Computed values

Q: What does DD-r2SCANH with spin-orbit coupling give for Ba1 S5 Si2 in Fd3̄m?
A: The excess of the least direct gap over the band gap by DD-r2SCANH is 0.06 eV.

Task: estimate the DFT-r2SCAN result for Fe1 Mn1 Ta2 in P4/mmm.
Answer: density 13.82 g/cm³, energy above competing phases 33 meV/atom, cohesive energy 6.03 eV/atom and states at Fermi level 0.61 per eV per atom

Task: estimate the DFT-r2SCAN result for Bi2 O5 Tc1 in C2/c.
Answer: density 9.06 g/cm³, energy above competing phases 11 meV/atom and cohesive energy 4.56 eV/atom

Task: estimate the DFT-HSE06 result for Ac1 Cu1 Mg1 Se3 in Cmcm.
Answer: formation energy -1.51 eV/atom

Task: estimate the r2SCANh result for zincblende ScP.
Answer: computed least direct gap 2.48 eV and density 2.43 g/cm³
In experiments on ScP (Fm-3m), the band gap is 1.1 eV (p to d gap). In experiments on ScP (NaCl type, Fm-3m), the density is 3.365 g/cm³ (powder, x-ray density).

Task: estimate the DFT-r2SCAN result for cubic Rb₂GeF₆.
Answer: density 3.86 g/cm³, energy above competing phases -61 meV/atom and cohesive energy 4.18 eV/atom

Q: What does DFT-r2SCAN give for Br3 K1 V1 in P6₃/m?
A: The net magnetic moment is 0.00 μB/atom.

Task: estimate the DFT-PBE result for CrH2 in Fm-3m.
Answer: formation energy 0.04 eV/atom

Task: estimate the DFT-PBE result for Li1 Mg7 Sn4 in P4̄3m.
Answer: formation energy -0.20 eV/atom

Task: estimate the PBE0 result for Ca8Zr7TiF48 in Fm-3m.
Answer: computed band gap 8.08 eV

Q: What does DFT-r2SCAN give for Ge3 Sc5 in P6₃/mcm?
A: The density is 4.57 g/cm³, the energy above competing phases is -107 meV/atom, the cohesive energy is 4.89 eV/atom and the states at Fermi level is 0.55 per eV per atom.

Task: estimate the DFT-r2SCAN result for Zn2NBr in Pna21.
Answer: volume 18.0 Å³/atom

Task: estimate the DFT-r2SCAN result for La2Pt7 in R-3m (no spin).
Answer: volume 19.1 Å³/atom

Q: What does DFT-r2SCAN give for SrIn4 in Pnnm?
A: The formation energy is -0.29 eV/atom.

Q: What does r2SCAN+rVV10 give for Br3 Cs1 Tl2 in P3̄m1?
A: The formation energy is -1.31 eV/atom.

Q: What does DFT-r2SCAN give for Co4 Ni1 Pt1 in P2₁/m?
A: The volume is 11.6 Å³/atom.